Computed values

We ran DFT (PBEsol) on cation–anion codoped Pca2₁ ZrO2 (Al on 12.5% of cation sites, F on 6.25% of anion sites) (relaxed lattice parameters and positions (zero stress), one Zr28Al4O60F4 SQS, no configurational averaging) (remark: not checked against measurements; the polar phase is strongly distorted; a more distorted form of the stress-free polar phase is lower; uncertain, as one strain is very soft) and found that its bulk modulus (Voigt–Reuss–Hill average) is 160 GPa and its shear modulus G (VRH) is 66 GPa.
We ran DFT (PBEsol) on atomic Si adsorbed on the Hf/Si-terminated (101) facet of Hf2Si (structure type CuAl2) (bulk-truncated surface, most stable termination) (remark: not checked against measurements; this ideal face wouldn't be stable in equilibrium) and found that its ΔE_f^eff vs. stoichiometric bulk at 300 °C is -0.83 eV.
When a surface Mg atom (bonded to 5 O; 2.2 Å below the adsorbate-free surface's top heavy atom) beside intact adsorbed ZrCl4 on pristine MgO (100) facet (surface coverage 0.71 nm⁻²) is calculated with PBEsol ΔSCF on r²SCAN+rVV10 geometries (remark: its lab check passed, but had no case like this; a bond of the surface opens), the Mg 2p3/2 relative binding energy (substrate line set to zero) is 0.46 eV.
When an H atom (neighbours Ga at 1.94 Å (which has 4 O), Ga at 2.15 Å (4 O); nearest O at 2.29 and 2.37 Å; H at 0.910 Å) at an O vacancy holding two H (charge +1; as H2; the missing O was bonded to 4 Ga; nearest metals Ga at 1.9 Å, Ga at 2.2 Å, Ga at 2.3 Å, Ga at 2.3 Å and Ga at 3.3 Å) in amorphous indium gallium oxide with an atomic In:Ga ratio of 1:2 is calculated with HSE06 on r²SCAN geometries (remark: a learned potential made the glass; this form is never the stable one in HSE06), the s-orbital spin population in the atom's PAW sphere is 0.079 electrons.
We ran r2SCAN meta-GGA on copper interstitial at a coherent twin boundary (CTB) lying on (111) in SiC (F-43m) (rotational twin, charge state +1) (remark: not checked against measurements) and found that its minimum segregation energy over sites in the planar fault, for the side of the polar fault on which the defect has the lower energy, negative if bound to the fault is 0.123 eV and its dopant segregation energy at the most favorable site near the fault, taken from the side of the polar fault with the lower dopant energy, negative values meaning segregation is favored is 0.025 eV.
We ran CCSD(T)//ωB97X-D3(BJ) on the gas-phase ion-pair formation e⁻ + Si(nPr)(OMe) → Si(OMe)⁺ + nPr⁻ + e⁻ (remark: not checked against measurements) and found that its reaction threshold energy from thermochemistry at 0 K is 9.22 eV.
We ran detailed balance with unit sticking on optB88-vdW//rev-vdW-DF2 on Al(C2H5)F2 adsorbed on Al/Rh-terminated RhAl(110) (remark: the same calculation in rev-vdW-DF2 missed its lab check on binding energies) and found that its base-10 logarithm of the desorption rate constant in s⁻¹ at 200 °C is -2.8, its base-10 logarithm of the desorption rate constant in s⁻¹ at 300 °C is 0.8 and its base-10 logarithm of the desorption rate constant in s⁻¹ at 400 °C is 3.3.
When solid Ir(C6H8)(C5H4Me) (C6H8 has SMILES C1=CCCC=C1) (molecular crystal, space group P21/c, Z = 4 in the primitive cell) is calculated with rev-vdW-DF2 (remark: this method missed its lab check on differences between like compounds; melting and decomposition are ignored; this method overstates metal-organics' vapor pressures, on average over tenfold; this functional's sublimation energies depend on the pseudopotentials), the log10 VP (Pa, 25 °C) is -0.3, the log10 VP (Pa, 75 °C) is 2.1, the log10 VP (Pa, 125 °C) is 3.9 and the temperature at which the vapour pressure of the solid reaches 1 Torr is 349 K.
When a wurtzite Al0.67Sc0.33N(0001) thin-film capacitor with its top and bottom Pt(111) electrodes shorted together (8 cation planes thick, ordered alloy with zigzag chains of the rarer cation, fcc Pt strained to fit the film, abrupt single-domain model, with 2/3 N added for each outermost cation at its top interface, polarized toward the top interface) is calculated with TASK on r²SCAN+rVV10 geometries (remark: not checked against measurements), the normal component of the electric field within the film (negative if directed against the polarisation) is 2.5 MV/cm.
We ran optB88-vdW//rev-vdW-DF2 on the elementary step CHOH* → HCO* + H* at the N/Ti-terminated (100) surface of TiN (remark: not checked against measurements) and found that its ΔE of reaction with adsorbates at infinite separation is -0.14 eV.
When tetragonal (P42/nmc) ZrO2 with Lu on 6.25% of the cation sites and compensating vacancies on 1.56% of the O sites (clamped to the polar phase's (111) plane at -2% biaxial strain, in its own lowest orientation, one quasi-random Zr30Lu2O63 cell) is calculated with r2SCAN meta-GGA (remark: not checked against measurements; the tetragonal cell is distorted, and is tetragonal only on average), the average ion-clamped dielectric constant ε_∞ is 4.98.
We ran RPBE + defect scattering theory on zirconium at a substitutional site in Ta (Im-3m) (remark: spin-orbit coupling would change it) and found that its dρ_0/dc (c → 0) is 0.966 μΩ cm per at.%.
When Al–vacancy pair on the Ni sublattice in Ni2Al3 (P-3m1) is calculated with DFT (PBEsol) (remark: not checked against measurements), the pair binding energy for Ni vacancy and Al on Ni's site (positive if bound) is 0.18 eV.
When an O atom (bonded to 4 In; 3.41 Å from the defect) at an O vacancy (charge 0; the missing O was bonded to 4 In; nearest metals In at 1.9 Å, In at 2.1 Å, In at 2.3 Å, In at 2.3 Å and In at 3.4 Å) in amorphous multicomponent oxide with In, Ga and Zn cations in a mole ratio of 10:1:1 is calculated with LAK on r²SCAN geometries (remark: such values missed their lab check; a learned potential made the glass), the C_Q(¹⁷O) is 2.29 MHz.
We ran HSE06//r²SCAN+rVV10 on initially bare rutile-phase TiO2(110) with O replaced by Br (2 Br per O) at an areal density of 0.9 O nm⁻² (simulation cell with a 1.15 nm² cross-section parallel to the surface) (remark: a rebuilt layer, which a real surface needn't reach; sensitive to the slab's thickness) and found that its vacuum potential energy step change from the unmodified surface, relative to the deep-slab potential is 0.39 eV.
We ran B2GP-PLYP-D3(BJ)//ωB97X-D3(BJ) on the gas-phase dissociative ionization e⁻ + GaCl2(dmp) → GaCl(dmp) + Cl⁺ + 2 e⁻ (dmp: 3-dimethylaminopropyl) (remark: not checked against measurements) and found that its reaction threshold energy from thermochemistry at 0 K is 17.58 eV.